β-bismuth monoiodide (space group C2/m, No. 12)
functional: r2SCAN+rVV10
density: 6.89 g cm⁻³
energy relative to the most stable decomposition products: 12 meV/atom
atomisation energy per atom: 2.33 eV/atom

Zn₂Ru₅Se₁₀S₂ (space group Pca2₁, No. 29)
functional: r2SCAN
modulus of rigidity: 81 GPa
Young modulus: 201 GPa

Li₉Cr₂N₇ (space group P1, No. 1)
functional: r2SCAN
net magnetization: 0.00 μB per atom

Ca₂SeI₂ (space group P3̄m1, No. 164)
functional: r2SCAN+rVV10
ΔHf: -2.03 eV/atom

cubic double perovskite Sr₂CrMoO₆
functional: PBE
V/N: 12.1 Å³/atom

Rb2HfF6 (space group Fm-3m)
functional: r2SCAN+U
net magnetization: 0.00 μB per atom

MoTcO₅ (space group Pnma, No. 62)
functional: r2SCAN+U
largest atomic magnetic moment: 1.19 μB
magnetization: 0.00 T
energy by which FM order is favored over the best competing order: -154 meV per magnetic atom

UPt2Sn (space group P63/mmc)
functional: PBE
V/N: 20.8 Å³/atom

SrCaV₂O₆ (space group Fm3̄m, No. 225)
functional: r2SCAN
modulus of rigidity: 114 GPa
Young modulus: 288 GPa

Cs₅GdTe₄ (space group I4̄, No. 82)
functional: PBE
V/N: 57.5 Å³/atom

Co₂AsO₃(AsO₄) (space group P1, No. 1)
functional: r2SCAN+U
ΔHf: -1.12 eV/atom

CuPdO2 (space group I4122)
functional: r2SCAN
largest atomic magnetic moment: 0.59 μB
magnetization: 0.00 T
energy by which FM order is favored over the best competing order: -36 meV per magnetic atom

MnGaGe (space group P4/nmm)
functional: r2SCAN+rVV10
largest atomic magnetic moment: 3.10 μB
magnetization: 0.00 T
Fermi-level spin polarization magnitude: 0.0 %
energy by which FM order is favored over the best competing order: -4 meV per magnetic atom
measured: ordered moment = 1.66 μB (Cu2Sb type, for Mn, M(I) site), saturation magnetisation = 0.417 T (293 K)

HgPt₂I₆ (space group P1̄, No. 2)
functional: r2SCAN+rVV10
ΔHf: -0.19 eV/atom

CsCl-type thallium iodide (space group Pm3̄m, No. 221)
functional: r2SCAN, of the electrons alone
refractive index: 2.542
birefringence Δn: 0.000
measured: refractive index = 2.72 (CsCl type, at 650 nm, approximate)

LaBi₂O₄Cl (space group P4/mmm, No. 123)
functional: r2SCAN+rVV10
V/N: 17.6 Å³/atom

ZrFeSi₃ (space group Cmmm, No. 65)
functional: PBE
bulk modulus K: 147 GPa

rubidium tetrachloroferrate(III) (RbFeCl₄) (space group I4₁/a, No. 88)
functional: r2SCAN+rVV10
largest atomic magnetic moment: 3.80 μB
magnetization: 0.00 T
energy by which FM order is favored over the best competing order: -2 meV per magnetic atom

CrAsO4 (space group I41md), compare: structure
functional: PBE
DFT-PBE atomic volume: 9.92 Å³/atom
energy of formation calculated with the PBE functional: -1.471 eV/atom
largest local magnetic moment in PBE: 2.17 μB
measured: CrAsO4 (phase not stated): formation enthalpy = -1062.1 kJ/mol (298.15 K)

lead zinc tungstate (Pb₂ZnWO₆) (space group R3, No. 146)
functional: r2SCAN+rVV10
V/N: 12.8 Å³/atom

TlCrCl₃ (space group Cc, No. 9)
functional: r2SCAN+U+rVV10
V/N: 24.7 Å³/atom

GdHTe (space group P-6m2)
functional: r2SCAN
net magnetization: 0.00 μB per atom

TiFeSi (space group Ima2, No. 46), spin-paired calculation
functional: r2SCAN
calculated VBM–CBM gap: 0.00 eV

MgZrN2 (space group I41/amd)
functional: HSE06
ΔHf: -1.49 eV/atom

FePS (space group P21/c)
functional: r2SCAN+rVV10
V/N: 12.9 Å³/atom

lime (calcium oxide)
functional: r2SCAN
density: 3.38 g cm⁻³
energy relative to the most stable decomposition products: -965 meV/atom
atomisation energy per atom: 5.68 eV/atom
measured: density = 3.34 g/cm³ (cubic, 298 K), cohesive energy = 253.9 kcal/mol (atomization energy per formula unit)

palladium(II) fluoride (PdF₂) (space group Im3̄m, No. 229)
functional: r2SCAN
net magnetization: 0.00 μB per atom

Ra₂ZnWO₆ (space group Fm3̄m, No. 225)
functional: HSE06
calculated VBM–CBM gap: 4.46 eV

CaLaNi₁₀ (space group P6/mmm, No. 191), double counting: fixed, kelvin: 600
functional: PBEsol+DMFT at 600 K with a fixed double counting, paramagnetic
band gap of the paramagnetic state from DMFT: 0.0 eV
DFT+DMFT mass enhancement factor: 2.0
linear specific-heat coefficient γ (DMFT, per f.u.): 93.4 mJ/(mol K²)
largest long-lived local moment along one axis in paramagnetic DMFT: 0.3 μB
maximum root-mean-square z component of the instantaneous local moment in DMFT: 1.02 μB

La₂GeI₂ (space group R3̄m, No. 166)
functional: rev-vdW-DF2
density: 5.41 g cm⁻³
energy relative to the most stable decomposition products: -10 meV/atom

Li2ZnGeO4 (space group Pmn21)
functional: r2SCAN
density: 4.19 g cm⁻³
energy relative to the most stable decomposition products: -34 meV/atom
atomisation energy per atom: 4.53 eV/atom

LuTaOs₂ (space group Pm3̄m, No. 221)
functional: r2SCAN
net magnetization: 0.00 μB per atom